| Compound | Space group | Functional | Hole effective mass (harmonic mean over directions) [mₑ] |
|---|---|---|---|
| tetragonal Li3InAl2Se6 | #82 | LDA | 0.545 |
| ScZn2SbO6 | R3 | MVS | 3.106 |